Crystal  Symmetry  Theory  Reflectance at 450 nm [%]  Reflectance at 550 nm [%]  Reflectance at 633 nm [%]  Reflectance at 650 nm [%]
Mg5HfPt6  Cmmm, #65  DFT-r2SCAN  55  59  66  67
La4Y3ScS8  R-3m, #166  DFT-r2SCAN  24  44  69  73
La6CoGa2  P-62m, #189  DFT-r2SCAN  62  64  65  64
InSn3  Immm, #71  DFT-r2SCAN  87  86  83  83